| formula | symmetry | system | functional | remark | result |
|---|---|---|---|---|---|
| MnHg2Te3 | Cm | +1.5% shear strain between [010] and [001] | optB86b-vdW+U | - | net magnetization 0.00 Bohr magnetons per atom |
| Co6Zr7 | R-3m, #166 | - | DFT (PBE) | - | ΔH_f -0.26 eV/atom |
| In2P2Pb | Cmcm, #63 | - | DFT (PBEsol) | doubtful: the k-mesh, or the interpolation on it, may be too coarse | density of states within about 0.2 eV of the Fermi energy 0.298 states/eV per atom |
| Ga2ScB3As6 | P3m1 | - | DFT (PBE) | - | calculated energy gap 0.00 eV |
| HfO8Zr3 | I-42m, #121 | (001) plane strained biaxially by -2.4% | PBE0 | - | calculated E_g (direct) 6.812 eV |
| Mn3GeC2 | P63/mmc | - | DFT (PBE) | - | average volume per atom 10.3 Å^3/atom |
| C2NbSi | Pm, #6 | - | DFT (PBEsol) | - | ΔH_f 0.07 eV/atom |
| α-BLiO2 | - | - | DFT (PBEsol) | - | minimum distance from B to its nearest neighbors 1.332 angstrom; largest B–ligand distance in the first coordination shell 1.412 angstrom |